Simulation summary

At the DFT (PBEsol) level, wurtzite AlN co-doped with Mg (6.25% of cation sites) and Mo (2.08% of cation sites) (zero stress, single Al44Mg3MoN48 SQS, monodomain state) (remark: not checked against measurements) shows an elastic constant C11 of 354 GPa, an elastic constant C12 of 134 GPa, an elastic constant C13 of 107 GPa, an elastic constant C33 of 308 GPa and an elastic constant C44 of 104 GPa.

At the hybrid DFT (HSE06) level, wurtzite Al0.67Sc0.33N with 2.08% Gd on the cation sublattice (zero stress, single Al31Sc16GdN48 SQS, monodomain state) (remark: not checked against measurements) shows an elastic constant C11 of 306 GPa, an elastic constant C12 of 147 GPa, an elastic constant C13 of 133 GPa, an elastic constant C33 of 204 GPa and an elastic constant C44 of 103 GPa.

At the DFT-LDA level, Y-substituted polar orthorhombic ZrO2 with Y on 6.25% of cation sites and 1.56% of the O sites vacant to compensate it ((001) film with ε_xx = ε_yy = +1% in the film plane, one quasirandom Zr30Y2O63 supercell, monodomain, index 1 for the long axis, index 3 for the polarization direction relative to fluorite) (remark: not checked against measurements) shows an elastic constant C11 of 347 GPa, an elastic constant C22 of 372 GPa, an elastic constant C33 of 352 GPa, an elastic constant C23 of 124 GPa, an elastic constant C13 of 116 GPa and an elastic constant C12 of 137 GPa.

According to DFT-LDA, wurtzite GaN with 33.3% La on the cation sublattice ((0001) film, +2% epitaxial strain, one Ga32La16N48 SQS supercell, single-domain state) (remark: not checked against measurements) has an elastic constant C11 of 172 GPa, an elastic constant C12 of 97 GPa, an elastic constant C13 of 97 GPa, an elastic constant C33 of 190 GPa and an elastic constant C44 of 41 GPa.

At the DFT (r2SCAN) level, Y,Sc-codoped polar orthorhombic (Pca2_1) HfO2 with Y on 3.12% and Sc on 3.12% of the cation sites and compensating vacancies on 1.56% of the O sites (zero stress, single Hf30YScO63 SQS, single domain, axis 1 ∥ long axis, axis 3 ∥ P (fluorite reference)) (remark: not checked against measurements) shows an elastic constant C11 of 371 GPa, an elastic constant C22 of 400 GPa, an elastic constant C33 of 401 GPa, an elastic constant C23 of 132 GPa, an elastic constant C13 of 111 GPa and an elastic constant C12 of 144 GPa.

At the DFT-LDA level, polar orthorhombic (Pca21) Hf0.5Zr0.5O2 with Ca on 3.12% of the cation sites, compensating vacancies on 1.56% of the O sites and uncompensated vacancies on 3.12% of the O sites (stress-free, one quasi-random Zr16Hf15CaO61 cell, single domain, axis 1 the long one and 3 along the polarization as counted from fluorite) (remark: not checked against measurements) shows an elastic constant C11 of 395 GPa, an elastic constant C22 of 389 GPa, an elastic constant C33 of 377 GPa, an elastic constant C23 of 135 GPa, an elastic constant C13 of 134 GPa and an elastic constant C12 of 163 GPa.

According to DFT (r2SCAN), polar orthorhombic (Pca21) ZrO2 with Sc on 6.25% of the cation sites and compensating vacancies on 1.56% of the O sites ((001) film at -2% biaxial strain, one quasi-random Zr30Sc2O63 cell, single domain, axis 1 the long one and 3 along the polarization as counted from fluorite) (remark: not checked against measurements) has an elastic constant C11 of 415 GPa, an elastic constant C22 of 389 GPa, an elastic constant C33 of 411 GPa, an elastic constant C23 of 148 GPa, an elastic constant C13 of 130 GPa and an elastic constant C12 of 188 GPa.

According to DFT (PBEsol), wurtzite AlN co-doped with Ca (16.7% of cation sites) and Si (16.7% of cation sites) ((0001) film, -3% epitaxial strain, one Al32Ca8Si8N48 SQS supercell, single-domain state) (remark: not checked against measurements) has an elastic constant C11 of 325 GPa, an elastic constant C12 of 151 GPa, an elastic constant C13 of 105 GPa, an elastic constant C33 of 330 GPa and an elastic constant C44 of 71 GPa.

At the r²SCAN+rVV10 level, wurtzite GaN with 16.7% La on the cation sublattice ((0001) film, +2% epitaxial strain, one Ga40La8N48 SQS supercell, single-domain state) (remark: not checked against measurements) shows an elastic constant C11 of 239 GPa, an elastic constant C12 of 105 GPa, an elastic constant C13 of 94 GPa, an elastic constant C33 of 270 GPa and an elastic constant C44 of 70 GPa.

At the DFT (PBEsol) level, Be-substituted polar orthorhombic ZrO2 with Be on 3.12% of cation sites and 1.56% of the O sites vacant to compensate it (zero stress, single Zr31BeO63 SQS, single domain, axis 1 ∥ long axis, axis 3 ∥ P (fluorite reference)) (remark: not checked against measurements) shows an elastic constant C11 of 333 GPa, an elastic constant C22 of 339 GPa, an elastic constant C33 of 320 GPa, an elastic constant C23 of 98 GPa, an elastic constant C13 of 115 GPa and an elastic constant C12 of 142 GPa.

According to r²SCAN+rVV10, polar orthorhombic (Pca21) HfO2 with Al on 12.5% of the cation sites and compensating vacancies on 3.12% of the O sites ((111) film at 0% biaxial strain, one quasi-random Hf28Al4O62 cell, single domain, axis 1 the long one and 3 along the polarization as counted from fluorite) (remark: not checked against measurements; a more distorted form of the stress-free polar phase is lower) has an elastic constant C11 of 269 GPa, an elastic constant C22 of 368 GPa, an elastic constant C33 of 350 GPa, an elastic constant C23 of 117 GPa, an elastic constant C13 of 63 GPa and an elastic constant C12 of 107 GPa.

According to hybrid DFT (HSE06), wurtzite GaN co-doped with Ca (25% of cation sites) and Sn (25% of cation sites) (zero stress, single Ga24Ca12Sn12N48 SQS, monodomain state) (remark: not checked against measurements) has an elastic constant C11 of 225 GPa, an elastic constant C12 of 106 GPa, an elastic constant C13 of 94 GPa, an elastic constant C33 of 218 GPa and an elastic constant C44 of 63 GPa.

At the DFT-LDA level, wurtzite AlN with 33.3% Sb on the cation sublattice (zero stress, single Al32Sb16N48 SQS, monodomain state) (remark: not checked against measurements; the gap is narrow, which makes responses unsure) shows an elastic constant C11 of 238 GPa, an elastic constant C12 of 100 GPa, an elastic constant C13 of 85 GPa, an elastic constant C33 of 261 GPa and an elastic constant C44 of 70 GPa.

At the DFT (PBEsol) level, orthorhombic Pca2_1 Hf0.5Zr0.5O2:Mg (3.12% of cation sites) with compensating vacancies on 1.56% and additional uncompensated vacancies on 3.12% of the O sites (zero stress, single Zr16Hf15MgO61 SQS, single domain, axis 1 ∥ long axis, axis 3 ∥ P (fluorite reference)) (remark: not checked against measurements) shows an elastic constant C11 of 344 GPa, an elastic constant C22 of 366 GPa, an elastic constant C33 of 359 GPa, an elastic constant C23 of 123 GPa, an elastic constant C13 of 111 GPa and an elastic constant C12 of 138 GPa.

According to DFT (PBEsol), Fe-substituted polar orthorhombic Hf0.5Zr0.5O2 with Fe on 6.25% of cation sites and 1.56% of the O sites vacant to compensate it (zero stress, single Hf15Zr15Fe2O63 SQS, single domain, axis 1 ∥ long axis, axis 3 ∥ P (fluorite reference)) (remark: not checked against measurements) has an elastic constant C11 of 319 GPa, an elastic constant C22 of 358 GPa, an elastic constant C33 of 360 GPa, an elastic constant C23 of 116 GPa, an elastic constant C13 of 92 GPa and an elastic constant C12 of 120 GPa.

At the DFT (r2SCAN) level, wurtzite AlN with Sc on 37.5% of the cation sites (stress-free, one quasi-random Al30Sc18N48 cell, single domain) shows an elastic constant C11 of 304 GPa, an elastic constant C12 of 146 GPa, an elastic constant C13 of 134 GPa, an elastic constant C33 of 197 GPa and an elastic constant C44 of 100 GPa.

According to DFT-LDA, wurtzite ZnO with 50% Mg on the cation sublattice ((0001) film, -2% epitaxial strain, one Zn24Mg24O48 SQS supercell, single-domain state) (remark: not checked against measurements) has an elastic constant C11 of 218 GPa, an elastic constant C12 of 132 GPa, an elastic constant C13 of 115 GPa, an elastic constant C33 of 237 GPa and an elastic constant C44 of 38 GPa.

According to DFT-LDA, wurtzite Al0.75Sc0.25N with 12.5% Y on the cation sublattice (zero stress, single Al30Sc12Y6N48 SQS, monodomain state) (remark: not checked against measurements) has an elastic constant C11 of 275 GPa, an elastic constant C12 of 155 GPa, an elastic constant C13 of 134 GPa, an elastic constant C33 of 190 GPa and an elastic constant C44 of 95 GPa.

According to DFT (r2SCAN), wurtzite Ga0.75Sc0.25N with 8.33% Al on the cation sublattice (zero stress, single Ga32Sc12Al4N48 SQS, monodomain state) (remark: not checked against measurements) has an elastic constant C11 of 303 GPa, an elastic constant C12 of 139 GPa, an elastic constant C13 of 118 GPa, an elastic constant C33 of 267 GPa and an elastic constant C44 of 84 GPa.

At the DFT (r2SCAN) level, wurtzite GaN with 8.33% Yb on the cation sublattice (zero stress, single Ga44Yb4N48 SQS, monodomain state) (remark: not checked against measurements) shows an elastic constant C11 of 325 GPa, an elastic constant C12 of 132 GPa, an elastic constant C13 of 106 GPa, an elastic constant C33 of 335 GPa and an elastic constant C44 of 89 GPa.

At the DFT-LDA level, polar orthorhombic (Pca21) Hf0.5Zr0.5O2 with Y on 6.25% of the cation sites and Ta on 6.25% of the cation sites (stress-free, one quasi-random Hf14Zr14Y2Ta2O64 cell, single domain, axis 1 the long one and 3 along the polarization as counted from fluorite) (remark: not checked against measurements) shows an elastic constant C11 of 406 GPa, an elastic constant C22 of 400 GPa, an elastic constant C33 of 380 GPa, an elastic constant C23 of 136 GPa, an elastic constant C13 of 131 GPa and an elastic constant C12 of 167 GPa.

According to DFT-LDA, wurtzite AlN with Zn on 8.33% of the cation sites and Zr on 8.33% of the cation sites ((0001) film at -1% biaxial strain, one quasi-random Al40Zn4Zr4N48 cell, single domain) (remark: not checked against measurements) has an elastic constant C11 of 364 GPa, an elastic constant C12 of 160 GPa, an elastic constant C13 of 125 GPa, an elastic constant C33 of 337 GPa and an elastic constant C44 of 94 GPa.

At the DFT (r2SCAN) level, Er-substituted polar orthorhombic ZrO2 with Er on 6.25% of cation sites and 1.56% of the O sites vacant to compensate it ((111) film with ε_xx = ε_yy = -2% in the film plane, one quasirandom Zr30Er2O63 supercell, monodomain, index 1 for the long axis, index 3 for the polarization direction relative to fluorite) (remark: not checked against measurements) shows an elastic constant C11 of 383 GPa, an elastic constant C22 of 388 GPa, an elastic constant C33 of 384 GPa, an elastic constant C23 of 135 GPa, an elastic constant C13 of 130 GPa and an elastic constant C12 of 165 GPa.

At the r²SCAN+rVV10 level, Ba-substituted polar orthorhombic ZrO2 with Ba on 3.12% of cation sites and 1.56% of the O sites vacant to compensate it ((111) film with ε_xx = ε_yy = 0% in the film plane, one quasirandom Zr31BaO63 supercell, monodomain, index 1 for the long axis, index 3 for the polarization direction relative to fluorite) (remark: not checked against measurements) shows an elastic constant C11 of 357 GPa, an elastic constant C22 of 349 GPa, an elastic constant C33 of 350 GPa, an elastic constant C23 of 114 GPa, an elastic constant C13 of 105 GPa and an elastic constant C12 of 134 GPa.

According to DFT (r2SCAN), Sr-substituted polar orthorhombic Hf0.5Zr0.5O2 with Sr on 3.12% of cation sites and 1.56% of the O sites vacant to compensate it ((111) film with ε_xx = ε_yy = 0% in the film plane, one quasirandom Zr16Hf15SrO63 supercell, monodomain, index 1 for the long axis, index 3 for the polarization direction relative to fluorite) (remark: not checked against measurements) has an elastic constant C11 of 354 GPa, an elastic constant C22 of 378 GPa, an elastic constant C33 of 377 GPa, an elastic constant C23 of 123 GPa, an elastic constant C13 of 106 GPa and an elastic constant C12 of 136 GPa.

According to r²SCAN+rVV10, Gd-substituted polar orthorhombic Hf0.5Zr0.5O2 with Gd on 6.25% of cation sites and 1.56% of the O sites vacant to compensate it ((111) film with ε_xx = ε_yy = -3% in the film plane, one quasirandom Hf15Zr15Gd2O63 supercell, monodomain, index 1 for the long axis, index 3 for the polarization direction relative to fluorite) (remark: not checked against measurements) has an elastic constant C11 of 421 GPa, an elastic constant C22 of 399 GPa, an elastic constant C33 of 381 GPa, an elastic constant C23 of 135 GPa, an elastic constant C13 of 152 GPa and an elastic constant C12 of 187 GPa.

According to r²SCAN+rVV10, Y-substituted polar orthorhombic HfO2 with Y on 6.25% of cation sites and 1.56% of the O sites vacant to compensate it ((111) film with ε_xx = ε_yy = -1% in the film plane, one quasirandom Hf30Y2O63 supercell, monodomain, index 1 for the long axis, index 3 for the polarization direction relative to fluorite) (remark: not checked against measurements) has an elastic constant C11 of 412 GPa, an elastic constant C22 of 406 GPa, an elastic constant C33 of 400 GPa, an elastic constant C23 of 137 GPa, an elastic constant C13 of 132 GPa and an elastic constant C12 of 168 GPa.

At the hybrid DFT (HSE06) level, wurtzite GaN with In on 8.33% of the cation sites (stress-free, one quasi-random Ga44In4N48 cell, single domain) (remark: not checked against measurements) shows an elastic constant C11 of 351 GPa, an elastic constant C12 of 131 GPa, an elastic constant C13 of 98 GPa, an elastic constant C33 of 381 GPa and an elastic constant C44 of 95 GPa.

At the DFT (r2SCAN) level, polar orthorhombic (Pca21) Hf0.5Zr0.5O2 with Sc on 12.5% of the cation sites and Ta on 12.5% of the cation sites (stress-free, one quasi-random Hf12Zr12Sc4Ta4O64 cell, single domain, axis 1 the long one and 3 along the polarization as counted from fluorite) (remark: not checked against measurements) shows an elastic constant C11 of 339 GPa, an elastic constant C22 of 391 GPa, an elastic constant C33 of 385 GPa, an elastic constant C23 of 124 GPa, an elastic constant C13 of 92 GPa and an elastic constant C12 of 127 GPa.

According to DFT (PBEsol), wurtzite Al0.75Sc0.25N with Hf on 4.17% of the cation sites and C on 4.17% of the anion sites (stress-free, one quasi-random Al34Sc12Hf2C2N46 cell, single domain) (remark: not checked against measurements) has an elastic constant C11 of 305 GPa, an elastic constant C12 of 151 GPa, an elastic constant C13 of 129 GPa, an elastic constant C33 of 200 GPa and an elastic constant C44 of 100 GPa.

According to DFT-LDA, wurtzite AlN with 25% La on the cation sublattice (zero stress, single Al36La12N48 SQS, monodomain state) (remark: not checked against measurements) has an elastic constant C11 of 244 GPa, an elastic constant C12 of 121 GPa, an elastic constant C13 of 104 GPa, an elastic constant C33 of 270 GPa and an elastic constant C44 of 64 GPa.

According to DFT-LDA, La,Si-codoped polar orthorhombic (Pca2_1) Hf0.5Zr0.5O2 with La on 12.5% and Si on 6.25% of the cation sites and compensating vacancies on 3.12% of the O sites (zero stress, single Hf13Zr13La4Si2O62 SQS, single domain, axis 1 ∥ long axis, axis 3 ∥ P (fluorite reference)) (remark: not checked against measurements) has an elastic constant C11 of 288 GPa, an elastic constant C22 of 303 GPa, an elastic constant C33 of 312 GPa, an elastic constant C23 of 106 GPa, an elastic constant C13 of 101 GPa and an elastic constant C12 of 120 GPa.